First-principles data

crystal & system & method & remark & surface stress σs parallel to the 5.13 Å side of the cell (+ tensile, − compressive) [N/m] & surface stress f⊥ (perpendicular to the 5.13 Å cell edge, positive for tension) [N/m] & magnitude of the surface shear stress along the 5.13 Å cell edge [N/m] \\
\hline
free-standing (001) slab of monoclinic (P21/c) ZrO2 with 4 cation layers & uncovered surfaces & r2SCAN+rVV10 & not checked against measurements & 2.71 & 4.06 & 5.30 \\